| Compound | Space group | Case | Theory | κ_ph ∥ c (100 K, BTE, r2SCAN) [W m⁻¹ K⁻¹] |
|---|---|---|---|---|
| Cs₂Cd₃Te₄ | Pnma | temperature: 100 | r2SCAN+rVV10 | 0.91 |
| K4Sr28Sn11Bi28 | P23 | temperature: 100 | r2SCAN+rVV10 | 0.61 |